Compound & Space group & Functional & Remark & Energy of mixing from ZrPdAg and ZrPdLi in the I4mm structure [meV/atom] \\
\hline
AgLi$_3$Pd$_4$Zr$_4$ & Imm2, #44 & DFT-r2SCAN & doubtful: the cell and its end members may not have kept one structure & -11.71 \\